DFT results

When rhombohedral F (No. 166) (pressure: 4.5 GPa) is calculated with BLYP+D3, the calculated bandgap energy is 1.37 eV.

We ran r2SCAN+D3(BJ) on orthorhombic RbNaLiH3 (No. 44) and found that its calculated bandgap energy is 3.33 eV.

When MgCN2 (P63/mmc) (+6.75% shear strain between [1-100] and [0001]) is calculated with QSGW, the calculated bandgap energy is 7.13 eV.

When monoclinic Mg2ZnS3 (No. 9) is calculated with DFT-r2SCAN, the calculated bandgap energy is 3.60 eV.

When monoclinic CsI2 (No. 12) is calculated with DFT-HSE06, the calculated bandgap energy is 2.23 eV.

When orthorhombic Pb2HfOS3 (No. 71) is calculated with DD-r2SCANH, the calculated bandgap energy is 1.55 eV.

When RbScTe2 (P-3m1) is calculated with HSE12s, the calculated bandgap energy is 1.75 eV.

When trigonal LiGaSe2 (No. 156) is calculated with rev-vdW-DF2, the calculated bandgap energy is 0.00 eV. Experimentally, LiGaSe2 (Pna21) has a band gap of 3.57 eV.

We ran DFT (LDA) on LuScTe2BrCl (Pmm2) (-3% biaxial strain in the (001) plane) and found that its calculated bandgap energy is 0.00 eV.

We ran HISS on tetragonal MgNb2Rh3 (No. 123) and found that its calculated bandgap energy is 0.00 eV.

We ran DFT-HSE06 on Pd5Ge2Si3 (P4/mmm) (on the lattice of Ru5Ge2Si3) and found that its calculated bandgap energy is 0.00 eV.

When C2H6Zn (P21/c) (at 2 GPa) is calculated with rVV10, the calculated bandgap energy is 4.00 eV.